formula & case & theory & remark & result \\
\hline
a-InGaZnO (In:Ga:Zn = 1:4:1) & Ga atom (with a share of the trapped electrons; neighbours O at 1.85, 1.85 and 1.97 Å; nearest metal Ga at 2.51 Å; 1.62 Å from the defect) at an O vacancy (charge 0; the missing O was bonded to 3 Ga; nearest metals Ga at 1.4 Å, Ga at 1.6 Å, Ga at 2.1 Å, Ga at 2.8 Å and Ga at 3.4 Å) & LAK ΔSCF on r2SCAN geometries & not checked against measurements; a learned potential made the glass & gallium 2p core-level binding energy minus its mean value in the film without defects -0.98 eV \\
water interstitial (H2O or 2 OH) in amorphous In-Ga-Zn oxide of atomic ratio In:Ga:Zn = 2:1:2 & at a site beside a void where it rests at charge 0 as two hydroxyls, with O bonded to Zn at 2.09 Å, In at 2.25 Å, In at 2.29 Å, and O bonded to Zn at 1.95 Å, In at 2.30 Å, Fermi level at the conduction band minimum, against water vapour & HISS & a learned potential made the glass; not checked against measurements, and a related check on crystals missed; without dispersion; one site in one model & E_f (q = 0) -1.19 eV \\
4H-carborundum & W interstitial defect, 4H polytype, charge 0 & DFT (r2SCAN) & such values missed their lab check & initial-state C 1s core-level shift (CLS) in binding energy vs. pristine bulk, mean over 3 atoms 2.2 Å from the defect centre 0.26 eV; initial-state C 1s core-level shift (CLS) in binding energy vs. pristine bulk, mean over 3 atoms 2.3 Å from the defect centre 0.67 eV \\
oxidation of the Ge–Si bond in the SiGe cluster model Ge(SiH3)2F-SiH3 by H2O2 in aqueous solution & 3 further explicit waters, etchant at 1 mol/L, an alternative to the lowest path found, multistep oxidation & ωB97M-V/C-PCM//B3LYP-D4 & this method missed its lab check; ωB97M-V's barriers for Ge and SiGe are far above those from measured etch rates & largest free energy barrier at 25 °C measured from the reactants or any preceding minimum 117.8 kJ/mol \\
Al grown pseudomorphically on V(100) & 2 monolayers & r2SCAN+rVV10 & the slab's magnetism may be an artefact & WF 4.24 eV; nearest-neighbour distance between first-layer atoms and substrate V atoms 2.63 Å; net atomic charge from Bader analysis, per first-layer atom -0.10 e; surface-layer spin moment per atom, magnitude, from Hirshfeld analysis 0.00 Bohr magnetons \\
SiMe2(NMe2)2 adsorbed on bare monoclinic WO3(001) & coverage 0.92 per nm², intact & RPBE-D3//r2SCAN+rVV10 & not checked against measurements; the gap nearly closes, so it's sensitive to the cell and method & adsorption energy, defined as E(adsorbate/surface) − E(surface) − E(free adsorbate) -1.21 eV \\
a-InGaO (In:Ga = 2:1) & O atom (bonded to 3 In and 1 Ga; 2.73 Å from the defect) at an O vacancy holding two H (charge +2; as one H on metal and a hydroxyl; the missing O was bonded to 4 In; nearest metals In at 2.1 Å, In at 2.2 Å, In at 2.3 Å, In at 2.6 Å and In at 3.6 Å) & DFT (r2SCAN) & not checked against measurements; a learned potential made the glass; without the cell's charged background, about 0.2 eV higher per unit of positive charge; with the core hole its sign may differ & initial-state O 1s core-level binding energy shift relative to the O average in the defect-free film 0.01 eV; defect-induced initial-state shift in the O 1s binding energy of the same atom 0.20 eV \\
bare C54-TiSi2(001) & reaction MoO2Cl2 → MoO2Cl* + Cl* at a full inhibitor layer of 3-hexyne (bound by hexyne → C6H9* + H*; 2.6 per nm²), less one molecule per cell,, 1.57 nm² cell, gas at 10 Pa & transition-state theory on rev-vdW-DF2//r2SCAN+rVV10 & not checked against measurements; its electronic state is in doubt; the product can fall back, so it assumes a further step that takes 1 s; the slab has a lower form; with estimated vibrations & log10 of the net rate per site in s⁻¹ at 250 °C, for this reaction in the absence of competing ones -9.1; log10 of the net rate per site in s⁻¹ at 400 °C, for this reaction in the absence of competing ones -7.1; log10 of the net rate per site in s⁻¹ at 550 °C, for this reaction in the absence of competing ones -5.8 \\
α-cristobalite SiO2(101) at a single-silanol coverage of 4.9 groups/nm² & etch step (*O)2SiF2 + CF4(g) → (*O)SiF3 + *OCF3 (CF4 breaking the Si-O back bond; once the site has reacted with 1 HF), 1.63 nm² cell & r2SCAN+rVV10 & - & ZPE correction to Ea (adsorbed state → TS) -0.01 eV; zero-point correction to the barrier measured from the separated reactants 0.00 eV; ZPE(adsorbed reactant state) − ZPE(separated reactants) 0.01 eV; vibrational zero-point correction to the product energy with respect to the infinitely separated reactants 0.03 eV \\
Ti(HBr)(NH2)Br2* → Ti(NH2)Br2* + HBr* on N/Ti-terminated TiN(100) & - & harmonic transition-state theory on r2SCAN+rVV10//rev-vdW-DF2 & the same calculation in rev-vdW-DF2 missed its lab check on barriers; freeing the products takes more than this barrier; only an estimate, as no saddle converged; a reactant or product has no intact minimum & log10 of the rate constant of the forward reaction in s⁻¹ at 200 °C 9.8; log10 of the rate constant of the forward reaction in s⁻¹ at 300 °C 10.4; log10 of the rate constant of the forward reaction in s⁻¹ at 400 °C 10.8 \\
reaction Ru(cymene)(tmm)* → Ru(cyclo[C(CH(CH3)2)CHCHC(CH2)CHCH])(tmm)* + H* on Ru(0001) precovered with 5.0 H per nm² & 1.59 nm² cell, cymene: p-cymene, tmm: trimethylenemethane & rev-vdW-DF2 & the search may have missed a lower arrangement of the layer & d(C–H) at the transition state for the bond being cleaved 1.44 Å; modulus of the imaginary harmonic frequency of the transition structure on a rigid slab 869 1/cm; Q_ads^TS (Bader, net) -0.13 e; ZPVE correction to the forward barrier height -0.13 eV \\
polar orthorhombic (Pca21) HfO2 with Ti on 12.5% of the cation sites & stress-free, one quasi-random Hf28Ti4O64 cell, uniform polarization reversal through the tetragonal structure & DFT (r2SCAN) & not checked against measurements; the tetragonal structure is distorted & polarization reversal barrier 60.5 meV per formula unit; total energy change on polarization reversal with the dopant configuration frozen 3.1 meV per formula unit; ferroelectric polarization Ps along c, half of the total reversal 2P_s 51.1 μC cm⁻² \\